Task: estimate the DFT-LDA result for InAl2GaAs2Sb2 [Pm].
Answer: formation energy referenced to the Pm phases of InGa3As2Sb2 and InAl3As2Sb2 2.923 meV atom⁻¹